Calculated properties

When Zr6N [P-31m] is calculated with OFR2, the computed Eg is 0.0 eV.